Simulation summary

Cr6PdS8 (#148) was studied in r2SCAN, where its electron occupation of the 4d subshell per palladium atom equals 9.3, its band center ε_4d − E_VBM of occupied Pd states equals -1.34 eV, its electron occupation of the 3d subshell per chromium atom equals 4.9, its band center ε_3d − E_VBM of occupied Cr states equals -2.88 eV, its electron occupation of the 3p subshell per sulfur atom equals 4.6 and its band center ε_3p − E_VBM of occupied S states equals -4.16 eV.
NpIBr6 (#12) was studied in r2SCAN+rVV10, where its mean Bader atomic volume of neptunium equals 18.5 Å^3, its mean Bader atomic volume of iodine equals 46.8 Å^3 and its mean Bader atomic volume of bromine equals 37.5 Å^3.
Within r2SCAN, Zn2AgLa (#225) is found to have an average net Bader charge per La atom of 1.27 e, an average net Bader charge per Ag atom of -0.58 e and an average net Bader charge per Zn atom of -0.35 e.
Within r2SCAN, PtCo3 (#25) is found to have a formation energy per atom of -0.05 eV/atom.